{"formula": "tetragonal double perovskite GaO6SbSr2", "case": "O vacancy defect (Vac_O), Wyckoff position 4e (0, 0, 0.25), at the chemical potential limit most favorable to the defect", "xc": "r2SCAN with HSE06 band edges", "remark": "further charges may be stable", "formation energy with Fermi level at valence band top (charge +2) [eV]": -3.32, "formation energy with Fermi level at valence band top (charge +1) [eV]": -0.95, "formation energy with Fermi level at valence band top (charge 0) [eV]": 1.48}